Computed values

Calculations on the (0 1 0) surface plane of Cs₂In₂As₂O (C2/m) (6.5 Å film) with r2SCAN yield an electron affinity of 2.85 eV.
Calculations on the (1 0 0) surface plane of Cs₂MoOBr₅ (I4mm) (3.7 Å film) with HISS yield an electron affinity of 3.72 eV.
Calculations on the (101) surface of scheelite-type LuVO4 (I41/a) (13.5 Å film) with HSE12s yield an electron affinity of 2.54 eV.
With PBEsol, we obtain for the (1 0 0) surface plane of MgHg₂Se₃ (Imm2) (6.5 Å film) an electron affinity of 4.26 eV.
With optB86b-vdW, we obtain for the (1 1 0) surface plane of YTaN₂O (Pmc2₁) (12.5 Å film) an electron affinity of 3.56 eV.
With LDA, we obtain for the (1 1 0) surface plane of SrPb₂F₆ (Immm) (10.1 Å film) an electron affinity of 2.74 eV.
With WC, we obtain for the (1 0 0) surface plane of CsHg₂InSe₄ (I222) (13.7 Å film) an electron affinity of 3.43 eV.
Calculations on a nanosheet of PtTeSe₄ (P1̄) (3 layers) with LDA yield an electron affinity of 5.09 eV.
Calculations on the (112̄0) surface plane of Cd₂ZnSe₃ (P3m1) (6.3 Å film) with r²SCAN+rVV10 yield an electron affinity of 3.92 eV.
Calculations on the (0 1 0) surface plane of Cs₂PdSb₂ (Cmcm) (15.1 Å film) with r2SCAN yield an electron affinity of 1.36 eV.
Calculations on the (1 1 0) surface plane of Fr₄TlBr₅ (I4) (16.0 Å film) with r2SCAN yield an electron affinity of 0.84 eV.
Calculations on the (11-20) surface of ZnIn4P4S (R3m) (6.2 Å film) with HSE12s yield an electron affinity of 4.42 eV.
Calculations on a nanosheet of CuC₃NH₄I (P1̄) (2 layers) with HISS yield an electron affinity of 3.10 eV.
With r2SCAN, we obtain for the (100) surface of BaSrW2O8 (I-4m2) (11.8 Å film) an electron affinity of 2.60 eV.
With AM05, we obtain for the (112̄0) surface plane of Ga₃AlPAs₃ (P3m1) (4.0 Å film) an electron affinity of 3.50 eV.
With r2SCAN, we obtain for the (1 0 0) surface plane of Ag₂HgGeSe₄ (I4̄2m) (14.7 Å film) an electron affinity of 5.37 eV.
With PBEsol, we obtain for the (11-20) surface of MgCrF6 (P312) (4.8 Å film) an electron affinity of 7.44 eV.
With r2SCAN, we obtain for a neutral vacant Cl site (next to 1 Mg and 2 Mn) in a sheet of Mg₂MnCl₆ (27-atom cell) an electron affinity of 3.49 eV.
Calculations on the (0 1 0) surface plane of CaCuBi (Pnma) (11.5 Å film) with HSE06 yield an electron affinity of 3.39 eV.
With r2SCAN, we obtain for the (10-10) surface of Sr2CaO3 (P-3m1) (9.2 Å film) an electron affinity of 1.82 eV.
Calculations on a sheet of Mo5Se8Te2 with PBEsol yield an electron affinity of 3.73 eV.
Calculations on the (010) surface of In2Al2AsSb3 (P1) (6.6 Å film) with optPBE-vdW yield an electron affinity of 4.74 eV.
With PBEsol+U, we obtain for the (1 0 0) surface plane of SrCaCr₂O₈ (I4̄m2) (3.7 Å film) an electron affinity of 3.67 eV.
Calculations on the (0 0 1) surface plane of BaAg₄As₂ (P4₂/mnm) (4.3 Å film) with HISS yield an electron affinity of 1.70 eV.
With r²SCAN+D3(BJ), we obtain for a nanosheet of ZrS₂Br₂ (C2/m) (3 layers) an electron affinity of 4.59 eV.
Calculations on the (101) surface of BeCu2I4 (I-42m) (10.5 Å film) with WC yield an electron affinity of 2.86 eV.
With PBEsol, we obtain for the (1 0 0) surface plane of Sr₄BiTe₂Br (I4/mmm) (6.6 Å film) an electron affinity of 2.62 eV.
With PBEsol, we obtain for the (110) surface of B2PAs (I-42d) (11.5 Å film) an electron affinity of 5.24 eV.
With r²SCAN+D3(BJ), we obtain for a sheet of HfZr3Se8 (R-3m) (3 layers) an electron affinity of 5.27 eV.
With r2SCAN, we obtain for the (1 0 0) surface plane of Ga₄AlPSb₄ (Imm2) (4.2 Å film) an electron affinity of 4.19 eV.
Calculations on a nanosheet of GdSI (Pmmn) (2 layers) with r²SCAN+D3(BJ) yield an electron affinity of 4.28 eV.
Calculations on the (1 1 0) surface plane of SrCaO₂ (P4/mmm) (17.4 Å film) with r2SCAN yield an electron affinity of 0.75 eV.